DFT results

In substituting for Cd (site 3 of 3) in HgCdTe2 (P3m1, trigonal) (substituted fraction x = 1/9) was studied in mBEEF (remark: doubtful: it includes the strain energy of another functional's geometry), where its substitution energy equals 0.56 eV.
a GaPd2Ca2(010) slab (C2/c, monoclinic) (5.6-Å-thick slab) was studied in DFT-HSE06, where its density of states within about 0.2 eV of the Fermi level equals 0.447 states/eV per atom.
Within DFT-HSE06, S substituting for P (next to 4 Nb, 4 P and 1 Ta) in NbTaSi2P2 (P4mm, tetragonal) (substituted fraction x = 1/16) is found to have a density of states within about 0.4 eV of the Fermi level of 0.187 states/eV per atom.
a Ga2Au3Y(100) slab (C2/m, monoclinic) (7.6-Å-thick slab) was studied in DFT-PBEsol, where its surface energy equals 1.19 J/m².
Within DFT-r2SCAN, Bi substituting for Ni in L12 Ni3Pt (Pm-3m, cubic) (substituted fraction x = 1/24) is found to have a density of states within about 0.4 eV of the Fermi level of 1.108 states/eV per atom, a spin polarisation near the Fermi level of -71.71 % and a largest spin moment on one atom of 0.947 μB.
Within DFT-HSE06, a neutral vacant Te site in LiRbTe (P4/nmm, tetragonal) (48 atoms/cell) (remark: doubtful) is found to have a computed gap between filled and empty levels of 1.208 eV.
Within DFT-HSE06, Pb4BaTe4S (Immm, orthorhombic) is found to have a volume of 34.4 Å³ per atom.
When NbAl3 (I4/mmm) is measured, a = 3.832, c = 8.597 Å (D0_22, polycrystal, about 0.9 at.% Ni dissolved, X-ray diffraction). Within DFT-PBEsol, D022 NbAl3 (I4/mmm) is found to have a lattice constant a of 3.824 Å and a lattice constant c of 8.567 Å.
A neutral Ti-on-In antisite in Ti3In (Pm-3m) (32-atom cell) was studied in r2SCAN+SOC, where its density of states within about 0.4 eV of the Fermi level equals 1.252 states/eV per atom.
Within DFT-r2SCAN, a neutral vacant Al site in Al4PdSi (I41/amd, tetragonal) (48 atoms per supercell, pure elements as reference) is found to have a defect formation energy of 1.12 eV.
Ag4MoWO8 (F-43m) was studied in DFT-HSE06 (remark: doubtful: the cell and its end members may not have kept one structure), where its energy of mixing from Ag2MoO4 and Ag2WO4 in the Fd-3m structure equals -0.135 meV/atom.
Within DFT-r2SCAN, a neutral Ba vacancy in BaLaAuTe3 (P21/m) (24-atom cell, from the pure elements) (remark: doubtful: it includes the strain energy of another functional's geometry) is found to have a defect formation energy of 5.18 eV.
The (001) surface of PdAu2Al6 (Immm) (19.0 Å film) was studied in optB86b-vdW, where its work function equals 4.72 eV.
Within r2SCAN+SOC, MoZr5Hf2C4N4 (Cm, monoclinic) (dopants on mutually distant sites) (remark: doubtful: it includes the strain energy of another functional's geometry) is found to have an interaction energy of the pair (negative for attraction) of 0.586 eV.
Within DFT-r2SCAN, In2GeSTe2 (I4mm) is found to have a density of states within about 0.4 eV of the Fermi level of 0.396 states/eV per atom.
A neutral Fe-on-Ni antisite defect in NiFe2Mn (I4/mmm, tetragonal) (36 atoms/cell) was studied in DFT-PBEsol (remark: doubtful), where its density of states within about 0.4 eV of the Fermi level equals 1.037 states/eV per atom, its spin polarisation near the Fermi level equals -20.40 %, its net spin moment of the cell equals 17.05 μB and its largest spin moment on one atom equals 2.298 μB.
Within SCAN, PbLaO2Cl (P21/m, monoclinic) (remark: doubtful: it includes the strain energy of another functional's geometry) is found to have an energy of formation of -2.64 eV per atom.
Within DFT-r2SCAN, Pb substituting for Pd in Al2Pd (Fm-3m, cubic) (substituted fraction x = 1/16) (remark: doubtful) is found to have a density of states within about 0.4 eV of the Fermi level of 0.324 states/eV per atom.
a Cu4Co(0001) slab (R-3m, rhombohedral) (10.3-Å-thick slab) was studied in DFT-r2SCAN, where its mean distance to the nearest neighbour equals 2.507 Å, its distance between the film's outermost nuclei equals 8.303 Å and its shortest distance between two atoms equals 2.507 Å.
Within DFT-r2SCAN, the (11-20) surface of YSc2N (R-3m) (8.1 Å film) is found to have a density of states within about 0.2 eV of the Fermi level of 1.007 states/eV per atom.
Within DFT-PBEsol, the (10-10) surface of LaNiAl4Ge2 (R-3m) (3.6 Å film) is found to have a density of states within about 0.2 eV of the Fermi level of 0.700 states/eV per atom.
Within vdW-DF-C09, a PtMg2Sr(001) slab (Cmcm, orthorhombic) (12.2-Å-thick slab) (remark: doubtful: it includes the strain energy of another functional's geometry) is found to have a surface energy of 1.02 J/m².
a CoFe6(11-20) slab (R-3, rhombohedral) (15.7-Å-thick slab) was studied in DFT (LDA), where its work function equals 4.33 eV.
Within DFT-r2SCAN, N substituting for O (4-fold site) in KSbP2O8 (R-3, rhombohedral) (substituted fraction x = 1/32) is found to have a lattice constant a of 4.787 Å, a lattice constant c of 25.62 Å, a mean distance from the doped site to its nearest neighbour of 1.584 Å and a change in volume per atom of 0.836 %.
Within DFT-PBEsol, a GaIr3Y2(10-10) slab (P63/mmc, hexagonal) (4.7-Å-thick slab) is found to have a work function of 3.45 eV.
Within DFT-r2SCAN, a neutral Al vacancy (next to 6 Al, 3 Cr and 3 Ti) in Ti3CrAl2C2 (P3m1) (32-atom cell) is found to have a density of states within about 0.4 eV of the Fermi level of 0.435 states/eV per atom, a spin polarisation near the Fermi level of 1.78 %, a net spin moment of the cell of 6.616 μB and a largest spin moment on one atom of 2.076 μB.
η-Ta2N3 (Pnma, orthorhombic) was studied in DFT-r2SCAN, where its volume equals 9.9 Å³ per atom.
Within DFT-r2SCAN, AuPt2Ca3 (Cmmm, orthorhombic) is found to have a lattice constant a of 4.966 Å, a lattice constant b of 14.84 Å, a lattice constant c of 3.553 Å, a density of 8.973 g/cm³, a mean distance to the nearest neighbour of 3.017 Å and a shortest distance between two atoms of 3.010 Å.
O substituting for N (site 3 of 4) in ZrHf6N7 (C2/m, monoclinic) (substituted fraction x = 1/21) was studied in DFT-PBEsol, where its density of states within about 0.4 eV of the Fermi level equals 0.308 states/eV per atom.
Cd substituting for Si (12-fold site) in C49 TiSi2 (Cmcm) (1 in 20) was studied in r2SCAN-L, where its density of states within about 0.4 eV of the Fermi level equals 0.302 states/eV per atom.
Be substituting for Si in Fe3Si (Fm-3m, cubic) (substituted fraction x = 1/8) was studied in mBEEF (remark: doubtful), where its net spin moment of the cell equals 50.57 μB.
As measured, YB2C2 (phase not stated) has a band gap of 0 eV (a metal, no gap). YB2C2 (I4/mcm) was studied in DFT-r2SCAN, where its computed band gap equals 0.00 eV.